Ga-doped (10^20 cm⁻³) SiGe with x_Ge = 35% and a growth temperature of 800 °C by VASP (PBEsol with hybrid band edges) → common logarithm of the number of holes per cubic centimeter 20.00, log10 of the number of compensating elementary charges per cm³ 15.44, supersaturation (μ − μ_sat) 0.0775 eV
Cd-ZIF with Br at the 2-position and H at the 4- and 5-positions of the linker by our DFT code (PBE-D3) → bulk modulus B (isotropic strain) 5.13 GPa, static dielectric constant 2.17, theoretical density 1.34 g cm⁻³
tetragonal LaMgSnSb (#129) by r2SCAN+rVV10 → magnetic moment 0.00 μB/atom
(111) cubic YOs2 surface (#227) by PBE → E_vac − EF 2.73 eV
cubic ThTe (#221) by r2SCAN → theoretical density 10.36 g cm⁻³, energy relative to competing phases -58 meV per atom, E_coh 5.35 eV per atom, electronic density of states at the Fermi level N(EF) 0.43 per eV per atom; vs experiment: density 10.63 g/cm³ (CsCl type, X-ray density)
Al2O3: the α-Al2O3(0001) surface with 2 Cl and 2 H added, structure 010bfa by our DFT code (PBEsol) → energy referenced to the starting point 0.65 eV
(001) tetragonal NaPa4 surface (#129) by r2SCAN → E_vac − EF 2.61 eV
NbC (B1) at carbon richness 0.5 by VASP (PBEsol) → share of {100} facets 97.3 %, average work function Φ_avg 3.81 eV, scatter in the work function φ 116 meV, averaged surface stress 4.50 N/m
Mg-doped AlN (10^17.6 cm⁻³) grown at 1400 °C with an anion share of 1 by our DFT code (r2SCAN) → EF(300 K) 0.224 eV, acceptor energy level 0.309 eV, supersaturation (μ − μ_sat) -1.12 eV
CaPb2I6 (R-3m), (0001) surface by rev-vdW-DF2 → valence band maximum below the vacuum level 6.45 eV
Au(100)|NiO|MgO at +1% strain by our DFT code (r2SCAN) → work function 2.96 eV, E_ordering 109 meV, film stress 6.62 N/m, work of separation (WoS) 0.769 J/m²
Ta-doped WS2 (10^19.2 cm⁻³) grown at 1100 °C with an anion share of 0 by VASP (PBEsol with hybrid band edges) (remark: in holes, at the solubility limit) → log10 of the maximum achievable doping in cm⁻³ 20.57